single Al adatom on bare CoSi2(111), ending in a Si-Co-Si trilayer by r²SCAN+rVV10 → distance to the nearest Si atom (at its lowest site) 2.47 Å, height above the clean surface's outermost atom (at its lowest site) 0.88 Å, Bader charge (at its lowest site) 1.75 e, magnitude of its Hirshfeld spin moment (at its lowest site) 0.00 μB